{"formula": "ordered Zr0.75Ti0.25Zn2", "sg": "R3m, rhombohedral", "case": "+2.25% uniaxial strain parallel to [0001]", "xc": "DFT-r2SCAN", "cell volume per atom [Å^3/atom]": 16.2}
{"formula": "WMoCSi", "sg": "Pmm2, orthorhombic", "xc": "DFT-PBE", "longest Mo bond length in the first coordination shell [Å]": 2.497}
{"formula": "Ba2SnTiO6", "sg": "Amm2, orthorhombic", "case": "biaxially strained by -0.5% in the (001) plane", "xc": "PET-MAD-S 1.6 (machine-learned potential)", "cell volume per atom [Å^3/atom]": 13.5}
{"formula": "ordered MoS0.5Se1.5", "case": "2D sheet", "xc": "GLLB-SC", "calculated Eg [eV]": 2.03}
{"formula": "GeBi2Sb2Te7", "sg": "P3m1", "xc": "GW (G0W0 from PBEsol)", "remark": "doubtful: the step to a band edge, which was taken from another method's bands, may not hold here", "calculated lowest direct bandgap [eV]": 0.395}
{"formula": "Al4Sb3Bi", "sg": "Pmm2, orthorhombic", "xc": "DFT-PBEsol", "cell volume per atom [Å^3/atom]": 30.0}
{"formula": "RbNaH2O2", "sg": "Pm, monoclinic", "case": "biaxially strained by +2% in the (001) plane", "xc": "DFT-PBE", "unit-cell parameter a [Å]": 4.380, "b [Å]": 4.212, "lattice constant c [Å]": 6.110, "ρ [g/cm³]": 2.209, "average nearest-neighbor distance [Å]": 1.506, "shortest Rb–X distance (X in the first shell) [Å]": 2.967}
{"formula": "Ga6Al2PAs7", "sg": "P3m1", "xc": "MACE-MPA-0 (machine-learned potential)", "lowest zone-center optical phonon frequency (negative if imaginary) [cm⁻¹]": 29.42}